Calculated properties

With transition-state theory on optB88-vdW//r2SCAN+rVV10, we obtain for the reaction Hf(NMe2)4 → C8H23HfN4* + H* (by C-H scission; Hf(NMe2)4 = tetrakis(dimethylamido)hafnium) at a full inhibitor layer of phenol (bound by phenol → C6H5O* + ½ H2; 2.7 per nm²) on bare W(110) slab (in-plane cell area 1.48 nm², pressure of the gas 10 Pa) (remark: not checked against measurements; a product has no bond to the surface, and might desorb; with estimated vibrations) a log10(k_rev/s⁻¹) at 250 °C of 11.1. Calculations on (cyclopentadienyl)tris(dimethylamido)hafnium adsorbed on a full inhibitor layer of octylphosphonic acid (bound by OctPO3H2 + OH* → PC8H17O3* + H* + H2O; 5.0 per nm²), less one molecule per cell, on amorphous HfO2 film surface with an areal OH density of 6.7/nm² (A = 1.19 nm² per cell) with r2SCAN+rVV10 (remark: one patch of a glass that a learned potential made; the reference layer relaxed to a lower form) yield a minimum molecule–inhibitor H–H distance of 2.19 Å, a Hf height of the precursor above the pristine layer's top heavy atom of 0.7 Å and a total Bader charge of the adsorbed molecule of 0.02 e.